{"formula": "trigonal Ga₂Pt₂YLa", "sg": "P-3m1", "xc": "r2SCAN meta-GGA", "resistivity times mean free path along worst axis [×10⁻¹⁶ Ω m²]": 14.3}
{"formula": "BaAcPd2P2", "sg": "P-3m1", "xc": "r2SCAN meta-GGA", "resistivity times mean free path along worst axis [×10⁻¹⁶ Ω m²]": 902}
{"formula": "tetragonal ZnMg₄Sr₅", "sg": "P4/mmm", "xc": "r2SCAN meta-GGA", "resistivity times mean free path along worst axis [×10⁻¹⁶ Ω m²]": 17.2}
{"formula": "monoclinic Zn₅Au₄Cu₂", "sg": "P2/m", "xc": "r2SCAN meta-GGA", "resistivity times mean free path along worst axis [×10⁻¹⁶ Ω m²]": 14.7}
{"formula": "orthorhombic AlNi₂La", "sg": "Pmma", "xc": "r2SCAN meta-GGA", "resistivity times mean free path along worst axis [×10⁻¹⁶ Ω m²]": 19.9}
{"formula": "Mg3Cu8Ge", "sg": "R3m", "xc": "r2SCAN meta-GGA", "resistivity times mean free path along worst axis [×10⁻¹⁶ Ω m²]": 14.5}
{"formula": "tetragonal Ni₂SrSb₂", "sg": "P4/nmm", "xc": "r2SCAN meta-GGA", "resistivity times mean free path along worst axis [×10⁻¹⁶ Ω m²]": 31.5}
{"formula": "Pd2Au8Sn", "sg": "C2/m", "xc": "r2SCAN meta-GGA", "resistivity times mean free path along worst axis [×10⁻¹⁶ Ω m²]": 12.6}
{"formula": "trigonal Cr₂InBaO₈", "sg": "P-3", "xc": "r2SCAN+U", "resistivity times mean free path along worst axis [×10⁻¹⁶ Ω m²]": 129, "spin polarisation of current [%]": 100}
{"formula": "orthorhombic In₂CuSr", "sg": "Cmcm", "xc": "r2SCAN meta-GGA", "resistivity times mean free path along worst axis [×10⁻¹⁶ Ω m²]": 20.9}
{"formula": "Sc3NiPt2In3", "sg": "P-62m", "xc": "r2SCAN meta-GGA", "resistivity times mean free path along worst axis [×10⁻¹⁶ Ω m²]": 20.9}
{"formula": "orthorhombic SnGaKTe₃", "sg": "Cmcm", "xc": "r2SCAN+rVV10", "resistivity times mean free path along worst axis [×10⁻¹⁶ Ω m²]": 990}